Computed values

amorphous In-Ga mixed oxide with a molar In-to-Ga ratio of 1:5, Ga atom (bonded to 4 O; 2.91 Å from the defect) at interstitial H (charge -1; as a hydroxyl; nearest metals Ga at 2.4 Å, In at 2.6 Å, Ga at 2.6 Å, Ga at 2.9 Å and In at 3.2 Å) / DFT (r2SCAN) (remark: not checked against measurements; a learned potential made the glass; metals trap two of the electrons, and in HSE06 such forms are almost never as stable as charge +1; includes a lasting rearrangement of the glass; without the cell's charged background, about 0.2 eV higher per unit of positive charge; with the core hole its sign may differ) / initial-state contribution to the Ga 1s binding energy shift from the average over Ga atoms in the defect-free film: 0.04 eV / initial-state Ga 1s core-level binding energy shift relative to the same atom in the defect-free structure: 0.54 eV
amorphous In-Ga-Zn-O (In:Ga:Zn = 1:4:1), Ga atom (bonded to 4 O; 3.11 Å from the defect) at interstitial H (charge +1; as a hydroxyl; nearest metals Ga at 2.3 Å, Zn at 2.4 Å, Zn at 2.4 Å, Ga at 2.7 Å and Ga at 3.0 Å) / DFT (r2SCAN) (remark: not checked against measurements; a learned potential made the glass; without the cell's charged background, about 0.2 eV higher per unit of positive charge; with the core hole its sign may differ) / initial-state contribution to the Ga 1s binding energy shift from the average over Ga atoms in the defect-free film: 0.24 eV / initial-state Ga 1s core-level binding energy shift relative to the same atom in the defect-free structure: 0.00 eV
amorphous In-Ga-Zn-O (In:Ga:Zn = 1:2:1), Ga atom (bonded to 5 O; 2.35 Å from the defect) at interstitial H (charge +1; as a hydroxyl; nearest metals Ga at 2.3 Å, Ga at 2.4 Å, In at 2.8 Å, Ga at 2.9 Å and In at 3.0 Å) / DFT (r2SCAN) (remark: not checked against measurements; a learned potential made the glass; includes a lasting rearrangement of the glass; without the cell's charged background, about 0.2 eV higher per unit of positive charge; with the core hole its sign may differ) / initial-state contribution to the Ga 1s binding energy shift from the average over Ga atoms in the defect-free film: 0.15 eV / initial-state Ga 1s core-level binding energy shift relative to the same atom in the defect-free structure: 0.22 eV
amorphous Ga-Zn mixed oxide with a molar Ga-to-Zn ratio of 1:5, Ga atom (bonded to 4 O; 3.85 Å from the defect) at interstitial H (charge +1; as a hydroxyl; nearest metals Zn at 2.4 Å, Zn at 2.4 Å, Zn at 2.5 Å, Zn at 2.5 Å and Zn at 2.7 Å) / DFT (r2SCAN) (remark: not checked against measurements; a learned potential made the glass; without the cell's charged background, about 0.2 eV higher per unit of positive charge; with the core hole its sign may differ) / initial-state contribution to the Ga 1s binding energy shift from the average over Ga atoms in the defect-free film: -0.15 eV / initial-state Ga 1s core-level binding energy shift relative to the same atom in the defect-free structure: 0.06 eV
amorphous Ga-Zn oxide (Ga:Zn = 5:1), Ga atom (bonded to 5 O; 2.18 Å from the defect) at an O vacancy holding one H (charge +1; as H on metal; the missing O was bonded to 2 Ga and 1 Zn; nearest metals Ga at 1.8 Å, Ga at 2.2 Å, Zn at 2.4 Å, Ga at 2.9 Å and Ga at 3.1 Å) / DFT (r2SCAN) (remark: not checked against measurements; a learned potential made the glass; without the cell's charged background, about 0.2 eV higher per unit of positive charge; with the core hole its sign may differ) / initial-state contribution to the Ga 1s binding energy shift from the average over Ga atoms in the defect-free film: 0.33 eV / initial-state Ga 1s core-level binding energy shift relative to the same atom in the defect-free structure: 0.34 eV
amorphous In-Ga-Zn-O (In:Ga:Zn = 2:3:1), Ga atom (bonded to 4 O; 3.87 Å from the defect) at an O vacancy holding two H (charge 0; as two H on metals; the missing O was bonded to 1 In and 2 Ga; nearest metals In at 1.9 Å, Ga at 2.0 Å, Ga at 2.5 Å, Ga at 3.2 Å and Ga at 3.6 Å) / DFT (r2SCAN) (remark: not checked against measurements; a learned potential made the glass; includes a lasting rearrangement of the glass; with the core hole its sign may differ) / initial-state contribution to the Ga 1s binding energy shift from the average over Ga atoms in the defect-free film: 0.11 eV / initial-state Ga 1s core-level binding energy shift relative to the same atom in the defect-free structure: 0.11 eV
amorphous In-Ga mixed oxide with a molar In-to-Ga ratio of 3:1, Ga atom (bonded to 4 O; 3.74 Å from the defect) at an O vacancy (charge 0; the missing O was bonded to 3 In and 1 Ga; nearest metals In at 1.8 Å, In at 2.0 Å, Ga at 2.1 Å, In at 2.7 Å and Ga at 3.7 Å) / DFT (r2SCAN) (remark: not checked against measurements; a learned potential made the glass; it may ionize in a larger cell; with the core hole its sign may differ) / initial-state contribution to the Ga 1s binding energy shift from the average over Ga atoms in the defect-free film: 0.24 eV / initial-state Ga 1s core-level binding energy shift relative to the same atom in the defect-free structure: 0.11 eV
amorphous In-Ga oxide (In:Ga = 1:2), Ga atom (bonded to 4 O; 2.43 Å from the defect) at an O vacancy holding two H (charge +2; as one H on metal and a hydroxyl; the missing O was bonded to 3 Ga; nearest metals Ga at 2.0 Å, Ga at 2.1 Å, Ga at 2.3 Å, Ga at 2.8 Å and Ga at 3.1 Å) / DFT (r2SCAN) (remark: not checked against measurements; a learned potential made the glass; without the cell's charged background, about 0.2 eV higher per unit of positive charge; with the core hole its sign may differ) / initial-state contribution to the Ga 1s binding energy shift from the average over Ga atoms in the defect-free film: -0.24 eV / initial-state Ga 1s core-level binding energy shift relative to the same atom in the defect-free structure: 0.02 eV
amorphous InGaZnO4, Ga atom (bonded to 5 O; 3.96 Å from the defect) at an O vacancy with one H 4.0 Å away (charge -1; as H on metal; the missing O was bonded to 1 In, 1 Ga and 1 Zn; the metals nearest to the vacant site are Ga at 1.4 Å, In at 1.7 Å, Zn at 2.2 Å, Zn at 3.3 Å and In at 3.5 Å) / DFT (r2SCAN) (remark: not checked against measurements; a learned potential made the glass; metals trap two of the electrons, and in HSE06 such forms are almost never as stable as charge +1; without the cell's charged background, about 0.2 eV higher per unit of positive charge; with the core hole its sign may differ) / initial-state contribution to the Ga 1s binding energy shift from the average over Ga atoms in the defect-free film: -0.60 eV / initial-state Ga 1s core-level binding energy shift relative to the same atom in the defect-free structure: 0.08 eV
amorphous Ga-Zn oxide (Ga:Zn = 1:1), Ga atom (bonded to 4 O; 3.97 Å from the defect) at interstitial H (charge -1; as a hydroxyl; nearest metals Zn at 2.2 Å, Ga at 2.5 Å, Zn at 2.5 Å, Zn at 2.7 Å and Ga at 3.0 Å) / DFT (r2SCAN) (remark: not checked against measurements; a learned potential made the glass; metals trap two of the electrons; without the cell's charged background, about 0.2 eV higher per unit of positive charge; with the core hole its sign may differ) / initial-state contribution to the Ga 1s binding energy shift from the average over Ga atoms in the defect-free film: -0.34 eV / initial-state Ga 1s core-level binding energy shift relative to the same atom in the defect-free structure: -0.08 eV
amorphous In-Ga-Zn oxide (In:Ga:Zn = 5:1:3), Ga atom (neighbours O at 1.84, 1.89, 1.93 and 2.20 Å; H at 1.63 Å; nearest metal Zn at 2.89 Å; 1.63 Å from the defect) at an O vacancy holding two H (charge 0; as two H on metals; the missing O was bonded to 2 In, 1 Ga and 1 Zn; nearest metals Zn at 2.1 Å, Ga at 2.1 Å, In at 2.2 Å, In at 2.3 Å and In at 3.4 Å) / DFT (r2SCAN) (remark: not checked against measurements; a learned potential made the glass; with the core hole its sign may differ) / initial-state contribution to the Ga 1s binding energy shift from the average over Ga atoms in the defect-free film: -0.11 eV / initial-state Ga 1s core-level binding energy shift relative to the same atom in the defect-free structure: -0.03 eV
amorphous Ga-Zn mixed oxide with a molar Ga-to-Zn ratio of 2:1, Ga atom (bonded to 4 O; 2.67 Å from the defect) at interstitial H (charge +1; as a hydroxyl; nearest metals Zn at 2.4 Å, Ga at 2.4 Å, Ga at 2.5 Å, Zn at 2.6 Å and Ga at 2.7 Å) / DFT (r2SCAN) (remark: not checked against measurements; a learned potential made the glass; without the cell's charged background, about 0.2 eV higher per unit of positive charge; with the core hole its sign may differ) / initial-state contribution to the Ga 1s binding energy shift from the average over Ga atoms in the defect-free film: -0.05 eV / initial-state Ga 1s core-level binding energy shift relative to the same atom in the defect-free structure: 0.13 eV